DFT results

| Formula | Case | Theory | Remark | Result |
|---|---|---|---|---|
| adsorbate-free CoSi2(111) cut to expose an intact Si-Co-Si sandwich layer | Si atom (in C6H18N3Si; bonded to 3 N, and to Co of the surface) of reacted SiH(NMe2)3 (split into C6H18N3Si (on Co and Si) and H (on Co)), θ = 0.91 nm⁻² | RPBE ΔSCF on r²SCAN+rVV10 geometries | not checked against measurements; other products may be lower | core-level Si 2p3/2 binding-energy shift (relative to Si bonded to H and 3 N in gaseous SiH(NMe2)3, after adding the adsorbate-free surface's work function) 0.31 eV |
| dehydrated amorphous SiO2 with strained, exposed Si sites and 1.4 free OH/nm² | Si atom (in H6NSi2; bonded to 3 H and N; one of 2 alike) of reacted trisilylamine (split into H6NSi2 (on Si) and SiH3 (on O)), θ = 0.69 nm⁻² | HSE06 ΔSCF on r²SCAN+rVV10 geometries | not checked against measurements; one small patch, and a learned potential made the glass; the surface is metastable, as it has a lower form; other products may be lower | Si 2p3/2 XPS chemical shift vs. the Si atom bonded to 3 H and N in the free SiH3(NSi2H6) molecule -0.19 eV |
| pristine molybdenum (110) substrate | Si atom (bonded to 4 Cl) of intact adsorbed SiCl4, θ = 0.89 nm⁻² | RPBE ΔSCF on r²SCAN+rVV10 geometries | not checked against measurements; at best metastable, as a reacted form is lower | Si 2p3/2 CLS relative to Si coordinated to 4 Cl in an isolated SiCl4 molecule, with the pre-adsorption surface work function added -2.49 eV |
| α-Al2O3 (0001) (hydroxylated, bridging OH: 15.3 nm⁻²) | Si atom (bonded to 2 Cl, and to O of the surface) of intact adsorbed SiCl2, θ = 0.73 nm⁻² | PBEsol ΔSCF on r²SCAN+rVV10 geometries | not checked against measurements | Si 2p3/2 chemical shift referenced to the silicon atom bonded to 2 Cl in the free SiCl2 molecule -3.36 eV |
| pristine copper (111) substrate | Si atom (in ClSi; bonded to Cl, and to 3 Cu of the surface) of reacted SiCl2 (split into ClSi (on Cu) and Cl (on Cu)), θ = 1.14 nm⁻² | PBEsol ΔSCF on r²SCAN+rVV10 geometries | not checked against measurements; other products may be lower | Si 2p3/2 CLS relative to Si coordinated to 2 Cl in an isolated SiCl2 molecule, with the pre-adsorption surface work function added -4.46 eV |
| bare Al(111) | Si atom (in Cl3Si; bonded to 3 Cl, and to Al of the surface) of reacted SiCl4 (split into Cl3Si (on Al) and Cl (on Al)), coverage 0.91 per nm² | PBEsol ΔSCF on r²SCAN+rVV10 geometries | not checked against measurements; other products may be lower | Si 2p3/2 CLS relative to Si coordinated to 4 Cl in an isolated SiCl4 molecule, with the pre-adsorption surface work function added -4.24 eV |
| pristine ruthenium (0001) substrate | Si atom (in C2H6FSi; bonded to F and 2 C, and to Ru of the surface) of reacted SiMe3F (split into C2H6FSi (on Ru) and CH3 (on Ru)), θ = 0.99 nm⁻² | r²SCAN ΔSCF on r²SCAN+rVV10 geometries | not checked against measurements; other products may be lower | core-level Si 2p3/2 binding-energy shift (relative to Si bonded to F and 3 C in gaseous SiMe3F, after adding the adsorbate-free surface's work function) -1.58 eV; initial-state part of the Si 2p3/2 shift (relative to Si bonded to F and 3 C in gaseous SiMe3F, after adding the adsorbate-free surface's work function) 1.31 eV; final-state (screening) part of the Si 2p3/2 shift (relative to Si bonded to F and 3 C in gaseous SiMe3F, after adding the adsorbate-free surface's work function) -2.89 eV |
| bare (100)-oriented silicon surface with asymmetric dimers in a primitive (2×2) pattern | Si atom (bonded to 2 H and 2 N, and to Si of the surface) of intact adsorbed SiH2(NMe2)2, θ = 0.85 nm⁻² | PBEsol ΔSCF on r²SCAN+rVV10 geometries | not checked against measurements; partly dissociated, with a bond stretched by over 18% | core-level Si 2p3/2 binding-energy shift (relative to Si bonded to 2 H and 2 N in gaseous SiH2(NMe2)2) -0.78 eV |
| a-HfO2 functionalized with OH at 6.7 groups/nm² | Si atom (bonded to 4 Cl, and to 2 O of the surface) of intact adsorbed SiCl4, θ = 0.84 nm⁻² | r²SCAN ΔSCF on r²SCAN+rVV10 geometries | not checked against measurements; one small patch, and a learned potential made the glass; at best metastable, as a reacted form is lower | Si 2p3/2 chemical shift referenced to the silicon atom bonded to 4 Cl in the free SiCl4 molecule -2.49 eV; ΔBE_initial(Si 2p3/2) vs. Si bonded to 4 Cl in SiCl4(g) -1.24 eV; Si 2p3/2 BE shift due to final-state effects, referenced to Si with 4 bonded Cl neighbors in SiCl4 vapor -1.25 eV |
| amorphous Si3N4 bearing 4.3 NH2 groups and 4.3 NH groups per square nanometer | Si atom (bonded to H and 3 Cl, and to N of the surface) of intact adsorbed SiHCl3, θ = 0.86 nm⁻² | r²SCAN ΔSCF on r²SCAN+rVV10 geometries | not checked against measurements; one small patch, and a learned potential made the glass; the surface is metastable, as it has a lower form | shift in silicon 2p3/2 binding energy from that of silicon bonded to H and 3 Cl in SiHCl3 vapour -2.68 eV; initial-state part of the Si 2p3/2 shift (relative to Si bonded to H and 3 Cl in gaseous SiHCl3) -1.27 eV; final-state (screening) part of the Si 2p3/2 shift (relative to Si bonded to H and 3 Cl in gaseous SiHCl3) -1.41 eV |
| bare, unpassivated (100) TiN | Si atom (bonded to 3 Cl, and to N of the surface) of intact adsorbed Si2Cl6, θ = 0.86 nm⁻² | PBEsol ΔSCF on r²SCAN+rVV10 geometries | not checked against measurements; partly dissociated, with a bond stretched by over 18% | ΔBE(Si 2p3/2) vs. Si bonded to 3 Cl and Si in Si2Cl6(g) after adding Φ of the adsorbate-free surface -5.23 eV |
| bare, unpassivated (110) RuAl | Si atom (bonded to 2 N and 2 C) of intact adsorbed SiMe2(NMe2)2, θ = 1.00 nm⁻² | PBEsol ΔSCF on r²SCAN+rVV10 geometries | not checked against measurements; the hole is probably overscreened in this small cell | core-level Si 2p3/2 binding-energy shift (relative to Si bonded to 2 N and 2 C in gaseous SiMe2(NMe2)2, after adding the adsorbate-free surface's work function) 0.67 eV |
| bare, unpassivated (001) surface of the C54 polymorph of TiSi2 | Si atom (in H7NSi3; bonded to 3 H and N, and to Ti of the surface) of reacted trisilylamine (split into H8NSi3 (on Si and Ti) and H (on Si and Ti)), θ = 0.64 nm⁻² | RPBE ΔSCF on r²SCAN+rVV10 geometries | not checked against measurements; the thin slab distorts; the surface is metastable, as it has a lower form; other products may be lower | Si 2p3/2 core-level shift (CLS) referenced to Si coordinated by 3 H and N in gas-phase SiH3(NSi2H6), aligned to the vacuum level by adding the adsorbate-free surface's work function -2.17 eV |
| pristine iridium (111) substrate | Si atom (in SiH; bonded to H, and to 3 Ir of the surface) of reacted SiH2I2 (split into SiH (on Ir), H (on Ir) and 2 × I (on Ir)), θ = 0.98 nm⁻² | RPBE ΔSCF on r²SCAN+rVV10 geometries | not checked against measurements; other products may be lower | Si 2p3/2 core-level shift relative to Si bonded to 2 H and 2 I in gas-phase SiH2I2 after adding the work function of the adsorbate-free surface -2.89 eV |
| hydroxylated wurtzite ZnO(0001), with 5.6 bridging OH per nm² | Si atom (in C3H9Si; bonded to 3 C, and to O of the surface) of reacted SiMe3Cl (split into C3H9Si (on O) and Cl (on Zn)), coverage 0.92 per nm² | HSE06 ΔSCF on r²SCAN+rVV10 geometries | not checked against measurements; the slab has an unscreened polarization field; other products may be lower | Si 2p3/2 binding energy shift relative to Si bonded to 3 C and one Cl in gas-phase SiMe3Cl -3.42 eV |
| bare (100)-oriented germanium surface with asymmetric dimers in a primitive (2×2) pattern | Si atom (in H8NSi3; bonded to 3 H and N; Si-N 1.72 Å) of reacted trisilylamine (split into H8NSi3 (on Ge) and H (on Ge)), θ = 0.78 nm⁻² | r²SCAN ΔSCF on r²SCAN+rVV10 geometries | not checked against measurements; other products may be lower | Si 2p3/2 XPS chemical shift vs. the Si atom bonded to 3 H and N in the free SiH3(NSi2H6) molecule -0.97 eV; initial-state part of the Si 2p3/2 shift (relative to Si bonded to 3 H and N in gaseous SiH3(NSi2H6)) 1.21 eV; final-state (screening) part of the Si 2p3/2 shift (relative to Si bonded to 3 H and N in gaseous SiH3(NSi2H6)) -2.18 eV |